DFT results

Within phonons at Γ and the response to a field (r2SCAN+rVV10), trigonal Ge3TeSe2 [P3m1] (temperature: 600, bands: hse06, carriers: electrons, doping: 19) is found to have an AMSET input static dielectric constant ε_0 of 74.4 and an effective polar optical phonon energy ħω_po of 22 meV.
orthorhombic Ba2ZrTe2Se2 [Pbam] (temperature: 900, bands: hse06, carriers: electrons, doping: 19) was studied in phonons at Γ and the response to a field (r2SCAN+rVV10), where its AMSET input static dielectric constant ε_0 equals 32.5 and its effective polar optical phonon energy ħω_po equals 21 meV.
YBiTe3 [Fddd] (temperature: 600, bands: hse06, carriers: holes, doping: 19) was studied in phonons at Γ and the response to a field (r2SCAN), where its AMSET input static dielectric constant ε_0 equals 26.7 and its effective polar optical phonon energy ħω_po equals 17 meV.
Within phonons at Γ and the response to a field (r2SCAN+rVV10), tetragonal V2O5 [P4/n] (temperature: 900, carriers: electrons, doping: 19) is found to have an AMSET input static dielectric constant ε_0 of 30.9 and an effective polar optical phonon energy ħω_po of 90 meV.
Within phonons at Γ and the response to a field (r2SCAN+rVV10), MgSnSb2 [I-42d] (temperature: 600, bands: hse06, carriers: electrons, doping: 19) is found to have an AMSET input static dielectric constant ε_0 of 13.6 and an effective polar optical phonon energy ħω_po of 24 meV.
Within phonons at Γ and the response to a field (r2SCAN+rVV10), orthorhombic La2YAlTe6 [Cmc21] (temperature: 900, bands: hse06, carriers: holes, doping: 19) is found to have an AMSET input static dielectric constant ε_0 of 13.8 and an effective polar optical phonon energy ħω_po of 21 meV.
Within phonons at Γ and the response to a field (r2SCAN+rVV10), cubic Ag3TaTe4 [P-43m] (temperature: 600, bands: hse06, carriers: holes, doping: 19) is found to have an AMSET input static dielectric constant ε_0 of 7.2 and an effective polar optical phonon energy ħω_po of 13 meV.
Within phonons at Γ and the response to a field (r2SCAN), monoclinic Na2In2Sb7As [P21/m] (temperature: 600, bands: hse06, carriers: electrons, doping: 19) is found to have an AMSET input static dielectric constant ε_0 of 17.9 and an effective polar optical phonon energy ħω_po of 12 meV.
Within phonons at Γ and the response to a field (r2SCAN), orthorhombic CsNbMoTe4 [Pbcm] (temperature: 600, bands: hse06, carriers: holes, doping: 19) is found to have an AMSET input static dielectric constant ε_0 of 13.3 and an effective polar optical phonon energy ħω_po of 10 meV.
Within phonons at Γ and the response to a field (r2SCAN+rVV10), orthorhombic Hg3ZnS4 [Pmn21] is found to have an AMSET input static dielectric constant ε_0 of 16.3 and an effective polar optical phonon energy ħω_po of 25 meV.
rhombohedral GeSe [R3m] (temperature: 300, bands: hse06, carriers: holes, doping: 19) was studied in phonons at Γ and the response to a field (r2SCAN+rVV10), where its AMSET input static dielectric constant ε_0 equals 59.1 and its effective polar optical phonon energy ħω_po equals 23 meV.
NiAs-type MgPo [P63/mmc] was studied in phonons at Γ and the response to a field (r2SCAN+rVV10), where its AMSET input static dielectric constant ε_0 equals 21.8 and its effective polar optical phonon energy ħω_po equals 29 meV.
Within phonons at Γ and the response to a field (r2SCAN+rVV10), tetragonal Nb2Co2InBi [I-42d] (temperature: 900, bands: hse06, carriers: electrons, doping: 19) is found to have an AMSET input static dielectric constant ε_0 of 35.7 and an effective polar optical phonon energy ħω_po of 37 meV.
Within phonons at Γ and the response to a field (r2SCAN), tetragonal InRhS3 [I41/amd] (temperature: 600, bands: hse06, carriers: electrons, doping: 19) is found to have an AMSET input static dielectric constant ε_0 of 13.4 and an effective polar optical phonon energy ħω_po of 21 meV.
rhombohedral TlInSe2 [R3m] (temperature: 300, bands: hse06, carriers: electrons, doping: 19) was studied in phonons at Γ and the response to a field (r2SCAN), where its AMSET input static dielectric constant ε_0 equals 36.4 and its effective polar optical phonon energy ħω_po equals 19 meV.
monoclinic Se8S [C2] was studied in phonons at Γ and the response to a field (r2SCAN+rVV10), where its AMSET input static dielectric constant ε_0 equals 10.7 and its effective polar optical phonon energy ħω_po equals 18 meV.
AuSbTe [C2/c] (temperature: 300, bands: hse06, carriers: holes, doping: 19) was studied in phonons at Γ and the response to a field (r2SCAN+rVV10), where its AMSET input static dielectric constant ε_0 equals 41.3 and its effective polar optical phonon energy ħω_po equals 13 meV.
Within phonons at Γ and the response to a field (r2SCAN+rVV10), orthorhombic Cd2SbAs [Pca21] is found to have an AMSET input static dielectric constant ε_0 of 29.0.
skutterudite Ge3Ir2Se3 was studied in phonons at Γ and the response to a field (r2SCAN), where its AMSET input static dielectric constant ε_0 equals 19.1 and its effective polar optical phonon energy ħω_po equals 26 meV.
monoclinic YScTe2Se2 [C2/c] (temperature: 600, bands: hse06, carriers: electrons, doping: 19) was studied in phonons at Γ and the response to a field (r2SCAN), where its AMSET input static dielectric constant ε_0 equals 22.4 and its effective polar optical phonon energy ħω_po equals 22 meV.
Within phonons at Γ and the response to a field (r2SCAN), Cs4HgGa12Sb6P4 [I-43m] (temperature: 900, bands: hse06, carriers: electrons, doping: 19) is found to have an AMSET input static dielectric constant ε_0 of 17.4 and an effective polar optical phonon energy ħω_po of 22 meV.
Cu2HgTiSe4 [P-42m] (temperature: 600, bands: hse06, carriers: holes, doping: 19) was studied in phonons at Γ and the response to a field (r2SCAN), where its AMSET input static dielectric constant ε_0 equals 8.8 and its effective polar optical phonon energy ħω_po equals 12 meV.
CuTeSeI [P21/c] (temperature: 600, bands: hse06, carriers: holes, doping: 19) was studied in phonons at Γ and the response to a field (r2SCAN+rVV10), where its AMSET input static dielectric constant ε_0 equals 13.6 and its effective polar optical phonon energy ħω_po equals 12 meV.
Within phonons at Γ and the response to a field (r2SCAN+rVV10), GeSbSe [Pnna] (temperature: 600, bands: hse06, carriers: electrons, doping: 19) is found to have an AMSET input static dielectric constant ε_0 of 13.4 and an effective polar optical phonon energy ħω_po of 11 meV.
monoclinic Pb3(AsO4)2 [P21/c] (temperature: 900, bands: hse06, carriers: electrons, doping: 19) was studied in phonons at Γ and the response to a field (r2SCAN), where its AMSET input static dielectric constant ε_0 equals 29.7 and its effective polar optical phonon energy ħω_po equals 33 meV.
Within phonons at Γ and the response to a field (r2SCAN), half-Heusler ScPdBi (temperature: 300, bands: hse06, carriers: holes, doping: 19) is found to have an AMSET input static dielectric constant ε_0 of 25.4 and an effective polar optical phonon energy ħω_po of 25 meV.
AgMgAuSiTe4 [I-4] (temperature: 600, bands: hse06, carriers: electrons, doping: 19) was studied in phonons at Γ and the response to a field (r2SCAN+rVV10), where its AMSET input static dielectric constant ε_0 equals 12.3 and its effective polar optical phonon energy ħω_po equals 11 meV.
Within phonons at Γ and the response to a field (r2SCAN+rVV10), cubic Lu3Au3Sb4 [I-43d] (temperature: 600, bands: hse06, carriers: holes, doping: 19) is found to have an AMSET input static dielectric constant ε_0 of 32.0 and an effective polar optical phonon energy ħω_po of 12 meV.
Within phonons at Γ and the response to a field (r2SCAN+rVV10), orthorhombic HgAsP [Pna21] (temperature: 600, bands: hse06, carriers: holes, doping: 19) is found to have an AMSET input static dielectric constant ε_0 of 17.9 and an effective polar optical phonon energy ħω_po of 9 meV.
half-Heusler ScPtSb was studied in phonons at Γ and the response to a field (r2SCAN), where its AMSET input static dielectric constant ε_0 equals 18.7 and its effective polar optical phonon energy ħω_po equals 24 meV.
Within phonons at Γ and the response to a field (r2SCAN+rVV10), rhombohedral TlBiTe2 [R3m] (temperature: 300, bands: hse06, carriers: electrons, doping: 19) is found to have an AMSET input static dielectric constant ε_0 of 62.8 and an effective polar optical phonon energy ħω_po of 14 meV.
tetragonal SrNiC2 [P41] (temperature: 600, bands: hse06, carriers: electrons, doping: 19) was studied in phonons at Γ and the response to a field (r2SCAN), where its AMSET input static dielectric constant ε_0 equals 15.3 and its effective polar optical phonon energy ħω_po equals 28 meV.